Computed values

RPBE predicts that GaAs (space group F-43m) (in biaxial tension in (111), equal strains in the plane, free along its normal) has a mean in-plane Cauchy stress at a biaxial strain of 24% of 9.42 GPa.
PBEsol gives TiSi2 (space group #70) (C54 structure, axes b < a < c, in biaxial tension in (001), equal strains in the plane, free along its normal) a mean in-plane Cauchy stress at a biaxial strain of 12% of 21.0 GPa, a mean in-plane Cauchy stress at a biaxial strain of 14% of 21.9 GPa, a mean in-plane Cauchy stress at a biaxial strain of 16% of 22.4 GPa, a mean in-plane Cauchy stress at a biaxial strain of 18% of 22.5 GPa, a mean in-plane Cauchy stress at a biaxial strain of 20% of 22.4 GPa and a mean in-plane Cauchy stress at a biaxial strain of 22% of 22.1 GPa.
r2SCAN gives Ga2O3 (space group C2/m) (β-gallia-type structure, axes b < c < a, β = 104°, in biaxial tension in (010), equal strains in the plane, free along its normal) (remark: past the first instability in r2SCAN) a mean in-plane Cauchy stress at a biaxial strain of 14% of 22.9 GPa and a mean in-plane Cauchy stress at a biaxial strain of 16% of 23.3 GPa.
PBEsol gives SiO2 (space group #152) (α-quartz structure, in biaxial tension in (0001), equal strains in the plane, free along its normal) a mean in-plane Cauchy stress at a biaxial strain of 32% of 44.0 GPa.